First-principles data

With DFT-PBEsol, we obtain for MoPt (P4/mmm) a product of resistivity and electron mean free path in the ab plane of 5.860 10⁻¹⁶ Ω m² and an out-of-plane (c-axis) ρλ product of 8.441 10⁻¹⁶ Ω m². With MACE-MPA-0 (machine-learned potential), we obtain for MgCd3Hg2Te6 (magnesium cadmium mercury telluride) (No. 156) a shear modulus (VRH average) of 12.21 GPa, a Young's modulus E in the Hill approximation of 32.63 GPa, a single-crystal elastic constant C11 of 51.54 GPa, a single-crystal elastic constant C12 of 28.52 GPa, a single-crystal elastic constant C13 of 20.36 GPa and a single-crystal elastic constant C33 of 57.36 GPa. Calculations on Al4AsInSb4 (No. 160) with DFT-r2SCAN yield a V/N of 29.2 Å3/atom. Calculations on BaSr2Tl4O9 (barium strontium thallium oxide) (No. 155) with DFT-PBEsol yield a lowest optical phonon frequency at Γ (imaginary shown as negative) of -28.55 cm^-1. Calculations on zinc pyroarsenate (No. 12) (on the lattice of Mn2As2O7) with DFT-r2SCAN yield a lowest optical phonon frequency at Γ (imaginary shown as negative) of -66.26 cm^-1. Calculations on B2NP (No. 26) (+1.2% biaxial strain in the (001) plane) with DFT-PBEsol yield a V/N of 8.8 Å3/atom. With SevenNet-0 (machine-learned potential), we obtain for Mg4Mn4SiGe3 (I4mm) an E_form of -0.15 eV atom⁻¹. Calculations on Zr2MgIn (I4/mmm) with DFT (LDA) yield a density of states N(E) averaged over approximately EF ± 0.2 eV of 0.892 states/eV per atom and an average vF of 3.951 10⁵ m/s.